With HSE06+D3(BJ), we obtain for trigonal Mo3S2Te4 [P3m1] (at 3 gigapascals) a calculated energy band gap of 0.00 eV.
With DFT (r2SCAN), we obtain for Si3Ge5 [R3m] (+1.5% biaxial strain in the (0001) plane) a volume of 22.3 A^3/atom.
Calculations on monoclinic ordered K2Na0.5Li0.5BP2 [Cm] with hybrid DFT (HSE06) yield a calculated energy band gap of 2.52 eV.
With PET-MAD-S 1.6+D3(BJ) (machine-learned potential), we obtain for orthorhombic CuC6F5 [Cmcm] (remark: without LO-TO splitting) a maximum zone-center phonon frequency (no LO-TO splitting) of 1618 cm⁻¹.